When Be replacing Al in Ni<sub>2</sub>Al<sub>3</sub> [P-3m1] (the lowest of the inequivalent sites) is calculated with PBEsol on r2SCAN geometries (remark: not checked against measurements), the solution energy of Be relative to bulk Be and bulk Al is 0.93 eV.
We ran PBEsol on r2SCAN geometries on an interstitial Ge in p-OSG (SiCOH), CH3/Si = 2/3 (charge +2, Fermi level at mid-gap, mean over cells' lowest sites) (remark: not checked against measurements; the glass is a bond-switching model) and found that its solution energy relative to bulk Ge is 4.40 eV and its insertion energy relative to an isolated Ge atom is 0.25 eV.
We ran PBEsol on r2SCAN geometries on the Cr interstitial in TiC (titanium monocarbide) [Fm-3m] (remark: not checked against measurements) and found that its solution energy of Cr relative to bulk Cr is 6.74 eV.
When Zr replacing Ti in RuTi [Pm-3m] is calculated with optB86b-vdW on r2SCAN geometries (remark: not checked against measurements), the solution energy of Zr relative to bulk Zr and bulk Ti is 0.56 eV.